DFT results

Calculations on InRuO3 (Cmcm, no. 63) with r2SCAN meta-GGA yield a density ρ of 8.14 g cm⁻³, an energy relative to the most stable decomposition products of 214 meV atom⁻¹ and an E_coh of 4.69 eV per atom.
Calculations on Ru2Cu3 (P-3m1, no. 164) with r2SCAN meta-GGA yield a density ρ of 10.40 g cm⁻³, an energy relative to the most stable decomposition products of 56 meV atom⁻¹, an E_coh of 4.80 eV per atom and a Fermi-level density of states of 0.47 per eV per atom.
With r2SCAN meta-GGA, we obtain for BaVC (Pmm2, no. 25) a net magnetic moment μ of 0.02 Bohr magnetons per atom.
Calculations on ZrCr2 (I41/amd, no. 141) with r2SCAN meta-GGA yield a site magnetic moment (max.) of 2.65 μB, a magnetization of 0.00 T, a magnitude of the spin polarization at the Fermi level of 0.00 % and a lowest energy among non-FM spin configurations, referenced to FM of -89.7 meV per magnetic atom.
Calculations on SrB2O3F2 (P321) with G₀W₀@r2SCAN yield a calculated direct–fundamental quasiparticle gap difference (G₀W₀, electron–hole interaction neglected) of 0.19 eV.
Calculations on Cu2PF (P-1, no. 2) with r2SCAN+rVV10 yield an E_form of -0.85 eV per atom.
With r2SCAN meta-GGA, we obtain for RbCuHfS3 (Cmcm, no. 63) an E_form of -1.48 eV per atom.
With r2SCAN meta-GGA, we obtain for Mg3NF3 (Pm-3m, no. 221) a net magnetic moment μ of 0.00 Bohr magnetons per atom.
With r2SCAN, harmonic, we obtain for AgPt2S3 (P-3m1, no. 164) (element: Ag) a lowest zone-centre optical mode frequency calculated with r2SCAN (negative if imaginary) of 63 1/cm, a highest Γ-point phonon frequency without LO-TO splitting (r2SCAN) of 357 1/cm, a lowest cell-doubling phonon frequency (r2SCAN, negative if imaginary) of 14 1/cm, a r2SCAN imaginary soft-mode frequency (most negative value, 0 if none) of 0 1/cm, a max. phonon freq. (r2SCAN) of 374 1/cm and an average phonon frequency (r2SCAN) of 206 1/cm.
With r2SCAN+rVV10, we obtain for NbPd3Te3 (Pmma, no. 51) a volume per atom of 22.2 Å³ per atom.
With r2SCAN+U, we obtain for Li2Co(PO4)F (Pnma, no. 62) an E_form of -2.48 eV per atom.
With DFT (r2SCAN), we obtain for NiPdO3 (R-3, no. 148) (start: r²SCAN) a r2SCAN mean-field band gap underlying one-shot GW of 1.40 eV.
With r2SCAN+U, we obtain for Ba2NiTe3O12 (R-3m) (remark: the magnetic order is undecided) a site magnetic moment (max.) of 1.71 μB, a magnetization of 0.00 T and a lowest energy among non-FM spin configurations, referenced to FM of 0.0 meV per magnetic atom.
Calculations on ScIn3O6 (P-1, no. 2) with r2SCAN meta-GGA yield a density ρ of 6.29 g cm⁻³, an energy relative to the most stable decomposition products of 12 meV atom⁻¹ and an E_coh of 5.17 eV per atom.
With r2SCAN meta-GGA, we obtain for Ba2CuTaTe5 (P-1, no. 2) an E_form of -1.06 eV per atom.
Calculations on ScTaO3S (P21/c, no. 14) with r2SCAN+rVV10 yield a calculated VBM–CBM gap of 1.43 eV.
With r2SCAN+rVV10, we obtain for GeIr2O7 (Pnma) (remark: the magnetic order is undecided) a site magnetic moment (max.) of 0.08 μB, a magnetization of 0.05 T, a magnitude of the spin polarization at the Fermi level of 2 % and a lowest energy among non-FM spin configurations, referenced to FM of 1 meV per magnetic atom.
Calculations on AgNiPd3Se4 (P21, no. 4) with r2SCAN meta-GGA yield an E_form of -0.29 eV per atom.
Calculations on Ag2NbO3 (Pmma, no. 51) with r2SCAN meta-GGA yield a volume per atom of 14.5 Å³ per atom.
Calculations on LuScMn2Si2 (P21/c) with r2SCAN meta-GGA yield a stabilisation energy of spiral magnetic order with respect to the lowest-energy collinear order of 0.0 meV per magnetic atom, a turn angle per unit length of the magnetic spiral of 0 ° per nm and a spin-spiral turn angle between the closest neighbors that turn, measured from collinear alignment of 0.00 °.
With r2SCAN meta-GGA, we obtain for MgTcO3 (R3c) a site magnetic moment (max.) of 1.59 μB, a magnetization of 0.00 T and a lowest energy among non-FM spin configurations, referenced to FM of -130.9 meV per magnetic atom.
Calculations on CoTiO4 (I41md, no. 109) with r2SCAN+U (remark: not an altermagnet) yield a maximum spin polarization of the current over all directions of 0.00 %, a maximum altermagnetic spin splitting of 0.00 eV and an avg. altermagnetic splitting ΔE_avg of 0.000 eV.
With r2SCAN meta-GGA, we obtain for Cs2NiAs2 (Cmcm, no. 63) a density ρ of 4.87 g cm⁻³, an energy relative to the most stable decomposition products of -34 meV atom⁻¹ and an E_coh of 2.89 eV per atom.
With r2SCAN+U, we obtain for BaU2O6 (Pnma) an elastic shear modulus of 47 GPa and an elastic modulus (E) of 122 GPa.